Q: What does r2SCAN+rVV10 give for CHfV2 in P4/nmm, no. 129?
A: The E_form is -0.5 eV per atom.